Simulation summary

According to r²SCAN, BaSr2Mg3 (space group P4/mmm) has a formation energy from the elements of -0.05 eV/atom.
At the r²SCAN level, La5AuIn2 (space group Pbam) shows a formation energy from the elements of -0.56 eV/atom.
According to r²SCAN, TiW8 (space group I4/mmm) has a formation energy from the elements of -0.06 eV/atom.
According to r²SCAN, Pd5Sb (space group C2/m) has a formation energy from the elements of -0.32 eV/atom.
According to r2SCAN+U+rVV10, KVCl4 (space group I-4) has a formation energy from the elements of -1.67 eV/atom.
At the r²SCAN level, Zr2Ti3Ru (space group R-3m) shows a formation energy from the elements of -0.29 eV/atom.
According to r2SCAN+rVV10, C12H15Cl2O4P (space group P2_1) has a formation energy from the elements of -0.38 eV/atom.
According to r2SCAN+rVV10, LaAuBi (space group R-3m) has a formation energy from the elements of -0.92 eV/atom.
At the r2SCAN+rVV10 level, Ba2Ac2S5 (space group Cmce) shows a formation energy from the elements of -2.53 eV/atom.
According to r²SCAN, V2SiO7 (space group P6_3/m) has a formation energy from the elements of -2.59 eV/atom.
At the r2SCAN+U level, Sr3Co2TiO9 (space group C2) shows a formation energy from the elements of -2.40 eV/atom.
According to r²SCAN, Pd2Pt3Zn (space group Fddd) has a formation energy from the elements of -0.27 eV/atom.
At the r²SCAN level, BaMg4Ge2Si (space group P4/mmm) shows a formation energy from the elements of -0.43 eV/atom.
At the r²SCAN level, BaSrCuSi3 (space group Fmmm) shows a formation energy from the elements of -0.52 eV/atom.
According to r2SCAN+rVV10, C13H14F2N6O2 (space group P-1) has a formation energy from the elements of -0.24 eV/atom.
At the r²SCAN level, Ba2Pd4Ga3Si (space group P-4m2) shows a formation energy from the elements of -0.68 eV/atom.